r2SCAN meta-GGA predicts that amorphous Si90Ti10 oxynitride with 6% N (remark: a learned potential made the glass) has a calculated band gap including tail states of 2.900 eV.
HSE06 hybrid DFT predicts that Al–Si–O–N glass (21.8 at.% Al, 16.4 at.% Si, 54.4 at.% O and 7.4 at.% N) (remark: a learned potential made the glass) has a calculated band gap including tail states of 4.564 eV.
HSE06 hybrid DFT gives amorphous Ta40Si39Y12Ti9 oxide (remark: a learned potential made the glass) a calculated band gap including tail states of 4.592 eV.
HSE06 hybrid DFT gives amorphous Si87Sc13 oxynitride with 23% N (remark: a learned potential made the glass) a calculated band gap including tail states of 4.450 eV.
HSE06 hybrid DFT gives amorphous Si49Al39Sr12 oxynitride with 9% N (remark: a learned potential made the glass) a calculated band gap including tail states of 4.698 eV.
HSE06 hybrid DFT predicts that amorphous Si67Ta26Sc7 oxide (remark: a learned potential made the glass) has a calculated band gap including tail states of 5.073 eV.
HSE06 hybrid DFT predicts that Si–Al–Sr–O–N glass (24.3 at.% Si, 10.7 at.% Al, 1.8 at.% Sr, 56.9 at.% O and 6.3 at.% N) (remark: a learned potential made the glass) has a calculated band gap including tail states of 4.853 eV.
HSE06 hybrid DFT gives amorphous Mg57Si36Ti7 oxynitride with 10% N (remark: a learned potential made the glass) a calculated band gap including tail states of 4.260 eV.
r2SCAN meta-GGA predicts that amorphous Si93Ti7 oxynitride with 23% N (remark: a learned potential made the glass) has a calculated band gap including tail states of 2.058 eV.
HSE06 hybrid DFT predicts that Si–Ti–O–N glass (34.1 at.% Si, 2.2 at.% Ti, 45.9 at.% O and 17.8 at.% N) (remark: a learned potential made the glass) has a calculated band gap including tail states of 3.096 eV.
HSE06 hybrid DFT gives Si–Al–La–O–N glass (27.5 at.% Si, 6.3 at.% Al, 5.5 at.% La, 36.4 at.% O and 24.3 at.% N) (remark: a learned potential made the glass) a calculated band gap including tail states of 4.570 eV.
HSE06 hybrid DFT gives Si–Ta–O–N glass (27.5 at.% Si, 6 at.% Ta, 59.1 at.% O and 7.3 at.% N) (remark: a learned potential made the glass) a calculated band gap including tail states of 3.880 eV.